Calculated properties

At the DD-PBE0 on HSE06 geometries level, F on O's site next to a vacancy of Ga in β-Ga2O3 in C2/m (charge +1, spin 3/2, on the Ga site with 4 O at a mean 1.84 Å and the O site with 3 Ga at a mean 1.91 Å, about Cs symmetry, nucleus: Ga with 6 O at 1.93 to 2.07 Å, 1.99 Å from the atom with the most spin, mean of 2 alike) (remark: the ground state is unsure; the isotropic part lacks core polarization) shows a gallium-69 contact hyperfine constant of -23.2 MHz and a b(⁶⁹Ga) (axial hf term, A∥ = a + 2b) of -0.25 MHz.